Computed values

According to DFT (r2SCAN), AlIr2O6 (space group P321) has a Bader volume averaged over Al sites of 3.1 Å³, a Bader volume averaged over Ir sites of 11.7 Å³ and a Bader volume averaged over O sites of 10.4 Å³.
At the DFT (r2SCAN) level, Zn₂NF (space group Pna2₁) shows a Bader volume averaged over Zn sites of 14.9 Å³, a Bader volume averaged over N sites of 15.8 Å³ and a Bader volume averaged over F sites of 17.6 Å³.
At the DFT (r2SCAN) level, Y6Sn2ON (space group Fm-3m) shows a Bader volume averaged over Y sites of 17.3 Å³, a Bader volume averaged over Sn sites of 42.7 Å³, a Bader volume averaged over O sites of 13.2 Å³ and a Bader volume averaged over N sites of 15.2 Å³.
At the DFT (r2SCAN) level, Ba₂SrCa₆ (space group C2/m) shows a μ_Sr of 0.09 μB.
At the DFT (r2SCAN) level, MoGeSi (space group P4/nmm) shows a 4d-projected electron count per Mo site in the occupied bands of 5.5, a Mo 4d-band center vs. EF (occupied states) of -2.74 eV, a 4s-projected electron count per Ge site in the occupied bands of 1.3, a Ge 4s-band center vs. EF (occupied states) of -8.62 eV, a 4p-projected electron count per Ge site in the occupied bands of 2.6 and a Ge 4p-band center vs. EF (occupied states) of -3.34 eV.
At the DFT (r2SCAN) level, Y₂Ir₅GaB₂ (space group P4/mbm) shows an imaginary part of the dielectric constant due to interband transitions at 0.5 eV of 41, an imaginary part of the dielectric constant due to interband transitions at 0.75 eV of 22, an imaginary part of the dielectric constant due to interband transitions at 1 eV of 21, an imaginary part of the dielectric constant due to interband transitions at 1.25 eV of 22, an imaginary part of the dielectric constant due to interband transitions at 1.5 eV of 21 and an imaginary part of the dielectric constant due to interband transitions at 2 eV of 22.
At the DFT (r2SCAN) level, Nb₄GaC₂As (space group P-6m2) shows a Fermi-level density of states of 0.33 per eV per atom.
According to DFT (r2SCAN), MgZnAl₂ (space group Pnma) has a first-neighbor distance r(Zn–Al) of 2.58 Å and a first-neighbor distance r(Mg–Zn) of 2.67 Å.
According to DFT (r2SCAN), PtAuZn₄ (space group C2/m) has a CIELAB lightness L* of 83, an a* of 4, a color parameter b* of 7 and a CIELAB chroma C* of 8.
At the r2SCAN+rVV10 level, GeTaS₃ (space group Pnma) shows a first-neighbor distance r(Ge–S) of 2.37 Å and a first-neighbor distance r(Ta–S) of 2.45 Å.
At the DFT (r2SCAN) level, BiMgO₃ (space group R3) shows a 6s-projected electron count per Bi site in the occupied bands of 1.4, a mean energy of the filled bismuth 6s states measured from the valence band edge of -9.12 eV, a 6p-projected electron count per Bi site in the occupied bands of 1.2, a mean energy of the filled bismuth 6p states measured from the valence band edge of -4.51 eV, a 2p-projected electron count per O site in the occupied bands of 5.1 and a mean energy of the filled oxygen 2p states measured from the valence band edge of -2.92 eV.
According to DFT (r2SCAN), TiTaFeIr (space group F-43m) has a 5d-projected electron count per Ir site in the occupied bands of 7.8 and an Ir 5d-band center vs. EF (occupied states) of -4.35 eV.